Calculated properties

Within WC, cubic CoFe (#221) (remark: doubtful: it includes the strain energy of another functional's geometry) is found to have a relative energy E$_{rel}$ (reference: Cmmm structure) of -41.84 meV/atom.

Within LDA, cubic ZrSi (#221) (remark: doubtful: it includes the strain energy of another functional's geometry) is found to have a relative energy E$_{rel}$ (reference: Cmmm structure) of 217.1 meV/atom.

Within LDA, rhombohedral AgAl (#166) (R$\bar{3}$m before relaxation) (remark: doubtful: it includes the strain energy of another functional's geometry) is found to have a relative energy E$_{rel}$ (reference: Cmmm structure) of -47.35 meV/atom.

Within AM05, tetragonal MnFe$_3$ (#123) (remark: doubtful: it includes the strain energy of another functional's geometry) is found to have a relative energy E$_{rel}$ (reference: Cmmm structure) of 8.38 meV/atom.

Within SevenNet-0 (machine-learned potential), tetragonal BiTaO$_4$ (#141) is found to have a relative energy E$_{rel}$ (reference: Cmmm structure) of -10.24 meV/atom.

rhombohedral ordered Mg$_{0.75}$Zn$_{0.25}$O (#166) was studied in GGA-PBE (remark: doubtful: it includes the strain energy of another functional's geometry), where its relative energy E$_{rel}$ (reference: Cmmm structure) equals 2.05 meV/atom.

orthorhombic AsTaO$_4$ (#65) (P$\bar{1}$ before relaxation) was studied in RPBE (remark: doubtful: it includes the strain energy of another functional's geometry), where its relative energy E$_{rel}$ (reference: Cmmm structure) equals 0.01 meV/atom.

Within GGA-PBE, Nb2O5 (Pmmn) (remark: doubtful: it includes the strain energy of another functional's geometry) is found to have a relative energy E$_{rel}$ (reference: Cmmm structure) of -25.98 meV/atom.